DFT results

HISS + one-dimensional multiphonon theory with HSE06 coupling predicts that a complex of N substituting for O and a Zn vacancy in B4 ZnO (net spin 2 μB at charge -1 and 1 μB at charge -2) (remark: one charge is never the lowest (negative U); such values missed their lab check badly, and real capture can be far faster) has a σn(T = 300 K) for direct multiphonon capture of an electron at a defect of charge -1 of 2.6e-18 cm². RPBE//rev-vdW-DF2 gives CH3CHCH2(ads) → CH3CHCH(ads) + H(ads) on Al/Cu-terminated θ-CuAl2(101) (remark: the reactant is unbound in this method, so this means little) a transition-state energy relative to the adsorbed reactant of 1.04 eV. LDA gives monoclinic (P21/c) ZrO2 with La on 3.12% of the cation sites, Sc on 3.12% of the cation sites and compensating vacancies on 1.56% of the O sites (stress-free, one quasi-random Zr30LaScO63 cell) (remark: not checked against measurements) a relative energy with respect to the ferroelectric Pca2_1 phase of -24.9 meV per formula unit. r2SCAN predicts that an In atom (with a share of the trapped electrons; neighbours O at 2.09, 2.23, 2.23 and 2.42 Å; nearest metal Zn at 2.74 Å; 4.04 Å from the defect) at interstitial H (charge -1; as a hydroxyl; nearest metals Zn at 2.2 Å, In at 2.4 Å, Zn at 2.4 Å, Zn at 2.7 Å and Zn at 3.0 Å) in amorphous 1:1:2 indium-gallium-zinc oxide (remark: such values missed their lab check, which had only other elements; a learned potential made the glass; it may ionize in a larger cell; metals trap two of the electrons, and in HSE06 such forms are almost never as stable as charge +1) has a C_Q(¹¹⁵In) of -172 MHz and an asymmetry parameter of the nuclear quadrupole interaction of 0.46. HSE06 ΔSCF on r²SCAN+rVV10 geometries predicts that a C atom (in C8H26N4Zr; bonded to 3 H and N; one of 8 alike) of reacted Zr(NMe2)4 (turned into C8H26N4Zr (with H2 from the slab, on O)) on hydroxylated m-HfO2(001) at a bridging OH coverage of 7.6 nm⁻² (coverage 0.95 per nm²) (remark: not checked against measurements; other products may be lower) has a C 1s chemical shift relative to C bonded to 3 H and N in gaseous tetrakis(dimethylamido)zirconium, averaged over 8 such atoms of 0.42 eV. PBEsol on HSE06 geometries predicts that Hf on La's site next to interstitial H in hexagonal La2O3 (P-3m1) (charge -1, spin 1/2, about Cs symmetry, nucleus: Hf with 5 O at 2.05 to 2.12 Å and 1 H at 2.10 Å, part of the defect, 4.13 Å from the atom with the most spin) (remark: hardly checked against measurements for such a metal; a lower, rearranged state exists; the cell is far too small for this state; the isotropic part lacks core polarization) has an A_iso(¹⁷⁷Hf) of 12.3 MHz and a ¹⁷⁷Hf dipolar HFC A_dip (A∥ = A_iso + 2A_dip) of 0.34 MHz. rev-vdW-DF2 gives H2O on the (100) surface of rhodium a ΔZPVE on adsorption of 0.07 eV, a total net Bader charge summed over the adsorbate atoms of 0.06 e, a ΔΦ upon adsorption (1 adsorbate per 1.16 nm²) of -0.40 eV and a top harmonic vibrational frequency of the adsorbed species of 3635 cm-1. HSE06-D3(BJ)//r²SCAN+rVV10 predicts that the reaction O-BEt2* + NH3 → O-BEt(NH2)* + C2H6 (co-reactant's ligand exchange; following O-H* + BEt3 → O-BEt2* + C2H6; the grafted B is bonded to one O of the surface) on α-cristobalite SiO2(101) with 4.9 single silanols per nm² (1.63 nm² cell) has a theoretical energy gap of the unreacted thin slab including surface states of 6.27 eV, an E_HOMO − E_vac of the slab before the reaction step of -7.50 eV, an E_LUMO of the slab vs. vacuum (before the step) of -1.24 eV, a theoretical thin-slab Eg at the TS including surface states of 6.17 eV, a theoretical final-state band gap Eg of the thin slab (with surface states, without any gas-phase product) of 6.65 eV and an E_HOMO − E_vac of the slab after the reaction step with any gaseous product removed of -7.82 eV. HSE06 predicts that Sr on Ga's site in beta-Ga2O3 (C2/m) (charge 0, spin 1/2, on the Ga site with 6 O at a mean 2.00 Å, about C1 symmetry, nucleus: Ga with 6 O at 1.93 to 2.09 Å, 2.09 Å from the atom with the most spin) (remark: a lower, rearranged state exists; the sign means little, as η is near 1) has a ⁶⁹Ga quadrupolar coupling constant CQ of -15.1 MHz and a nuclear quadrupole coupling asymmetry η of 0.97. r2SCAN predicts that migration of the Br interstitial in TaC (Fm-3m, #225) (at rest Br takes a site of C and pushes that atom out, at the highest saddle for diffusion in three dimensions, Br next to 4 C and 4 Ta) (remark: rough, from a coarse k-mesh) has a relaxation volume ΔV_rel of 28.4 Å^3. harmonic transition-state theory on r²SCAN+rVV10//rev-vdW-DF2 gives the reaction NH3* → NH2* + H* on Ru(0001) precovered with 3.1 Me-amd per nm² (1.59 nm² cell, Me-amd: N,N'-dimethylacetamidinate) (remark: the same calculation in rev-vdW-DF2 missed its lab check on clean surfaces' barriers) a log₁₀ of the forward rate constant kf (s⁻¹) at 200 °C of 1.5, a log₁₀ of the forward rate constant kf (s⁻¹) at 300 °C of 3.5, a log₁₀ of the forward rate constant kf (s⁻¹) at 400 °C of 5.0, a log10 of the site-normalized backward rate constant in s⁻¹ at unit coverages, 300 °C of -1.9 and a log10(reaction probability per collision from the gas) at 300 °C, site blocking by the layer ignored of -7.3. LAK on r²SCAN geometries gives a Ga atom (bonded to 5 O; to 6 O without the defect; 2.43 Å from the defect) at an O vacancy with two H 2.7 and 4.2 Å away (charge +2; as one H on metal and a hydroxyl; the missing O was bonded to 3 Ga; the metals nearest to the vacant site are Ga at 2.0 Å, Ga at 2.1 Å, Ga at 2.4 Å, Ga at 2.8 Å and Ga at 3.4 Å) in amorphous GaZnO_x (Ga/Zn = 5/1) (remark: such values missed their lab check; a learned potential made the glass) a ⁷¹Ga NMR quadrupolar coupling parameter C_Q of 9.8 MHz. PBE0-D3(BJ)//ωB97X-D3(BJ) predicts that the process BCl2(NC4H8)(g) + e⁻ → BCl2(g) + NC4H8⁺(g, rearranged) + 2e⁻ (ligand: pyrrolidino) (remark: not checked against measurements) has a reaction threshold energy from thermochemistry at 0 K of 10.51 eV. HSE06-D3//r²SCAN+rVV10 predicts that SiH2Cl2 on GaN(10-10) (F on every top Ga, H on every top N, one each) (coverage 1.01 per nm², intact) (remark: not checked against measurements; at best metastable, as a reacted form is lower in r2SCAN+rVV10) has an adsorption energy E_ads (negative = exothermic) of -0.58 eV. LAK on r²SCAN geometries predicts that a Zn atom (bonded to 4 O; 3.84 Å from the defect) at an O vacancy holding one H (charge +1; as H on metal; the missing O was bonded to 1 In and 2 Ga; nearest metals Ga at 1.6 Å, Ga at 2.8 Å, In at 2.8 Å, In at 2.9 Å and Zn at 3.2 Å) in amorphous 1:2:1 indium-gallium-zinc oxide (remark: such values missed their lab check; a learned potential made the glass; the sign means little, as η is near 1) has a C_Q(⁶⁷Zn) of -14.8 MHz. harmonic transition-state theory on RPBE//rev-vdW-DF2 predicts that the reaction NiCp(NO)* → Ni(NO)* + (Cp)* on Ni/Si-terminated NiSi(111) precovered with 4.3 I per nm² (1.16 nm² cell) (remark: the saddle has no imaginary mode on a rigid slab; the layer rearranges into a higher form than its reference, and a lower one may exist; DFT didn't follow the whole path; the saddle is mainly another motion than the bond's breaking; may be too fast, as any rise to the separated fragments isn't counted; further bonds break past the saddle) has a log10(reaction probability per collision from the gas) at 300 °C, site blocking by the layer ignored of -23.0.